First-principles data

| Compound | Symmetry | System | Theory | Result |
|---|---|---|---|---|
| tetragonal Ru3Ni3GeSi5 | #99 | - | HSE06 | bulk modulus K 207 GPa |
| kyanite (Al2SiO5) | #2 | under uniaxial strain of -1.6% in the [100] direction | r²SCAN | CBM effective mass 0.42 m_0 |